ordered Ba2Sb0.75P0.25 [Amm2] was studied in DFT-r2SCAN (remark: doubtful: the cell and its end members may not have kept one structure), where its alloy formation enthalpy from the I4/mmm parent compounds Ba2Sb and Ba2P equals 14.65 meV per atom. ordered Ba2Sb0.5P0.5 [Cmcm] was studied in TM (remark: doubtful: it includes the strain energy of another functional's geometry), where its alloy formation enthalpy from the I4/mmm parent compounds Ba2Sb and Ba2P equals 27.49 meV per atom.